- HfCpCl adsorbed on Si-terminated HfSi(210) (axes b < c < a): rev-vdW-DF2 shortest adsorbate-to-substrate Hf–Si bond distance 2.58 Å, minimum Hf-Hf bond length between adsorbate and surface 3.17 Å, shortest adsorbate-to-substrate C–Hf bond distance 2.80 Å, shortest adsorbate-to-substrate Cl–Hf bond distance 2.61 Å, length of the longest Hf-C bond within the adsorbed species 2.50 Å, d_max(C-C) within the adsorbate 1.43 Å